Calculated properties

Compound & Symmetry & System & Functional & Cost of the cheapest exchange of two atoms by a learned potential [eV] \\
\hline
hafnium iron antimonide (HfFeSb) & #216 & pair: Fe Hf & a learned potential & 4.81 \\